Computed values

Within r2SCAN+rVV10, the reaction C6H13S* + H* → HexSH at a full inhibitor layer of hexanethiol (bound by HexSH + OH* → C6H13S* + H2O; 4.5 per nm²) on amorphous Al2O3 with 7.2 OH per nm² (1.11 nm² cell) (remark: one patch of a glass that a learned potential made; the slab has a lower form) is found to have a Bader charge of the reacting Al atom at the transition state of 2.56 e, a Bader charge of the reacting O atom at the transition state of -1.60 e, a Bader charge of the reacting H atom at the transition state of 0.42 e and a Bader charge of the reacting S atom at the transition state of -0.62 e.